Calculated properties

CrBi4Te7 (chromium bismuth telluride) in No. 12, under biaxial strain of +0.8% in the (010) plane; HSE; maximum atom-resolved spin moment 3.773 Bohr magnetons